Computed values

dissociation of adsorbed SiClI3 into SiI3* and Cl* on Si-terminated TaSi2(10-12) by harmonic transition-state theory on RPBE//rev-vdW-DF2 (remark: the path may rise further; only an estimate, as no saddle converged; further bonds break past the saddle; the reactant is unbound in this method, so this means little) -> decadic logarithm of the forward rate coefficient in s⁻¹ at 200 °C 9.5, decadic logarithm of the forward rate coefficient in s⁻¹ at 300 °C 10.0, decadic logarithm of the forward rate coefficient in s⁻¹ at 400 °C 10.4
Ta at a (20-21)[1-210] STGB in hcp Ru, substitutional solute on the Ru site, 1.39 atoms nm⁻² by LAK + Landauer transport (remark: the same calculation in r2SCAN missed its lab check on pure metals' clean boundaries; may not be converged) -> excess specific resistance relative to the clean boundary 0.077 fΩ m², RA product 0.544 fΩ m², average reflection probability R 45.0 %, Landauer conductance per unit area 0.8274 ×10¹⁵ S/m²